Simulation summary

NiFe5O8 [R-3m], (0001) surface, ending in Ni over Fe and, on the other side, ending in Fe over 4 O | r2SCAN | surface energy averaged over both terminations: 1.57 J/m2 | average isotropic surface stress (positive = tensile): -1.9 N/m